Calculations on Rb₃AuO [Pnma] with HSE06 yield a calculated direct gap E_g^dir of 1.11 eV and a calculated band gap in the presence of spin-orbit coupling of 1.04 eV.
With r2SCAN, we obtain for PrNi9In2 [P4/mbm] a cell volume per atom of 13.7 Å³/atom.
Calculations on Cu at an interstitial site in Ba₃Ga₄O₉ [P1̄] with r²SCAN, against HSE06's band edges yield a position of the defect's donor level below E_CBM of 0.23 eV, an ionisation energy of the defect's deepest level with respect to the closer band edge of 0.80 eV and an acceptor energy level E_A measured from the top of the valence band of 4.45 eV.
Calculations on orthorhombic Y₂Mo₃O₁₂ [Pbcn] with HSE06 yield a calculated E_gap of 5.47 eV. When Y2Mo3O12 (phase not stated) is measured, the optical gap is 4.1 eV (undoped, sol-gel sample, absorbs water, optical absorption).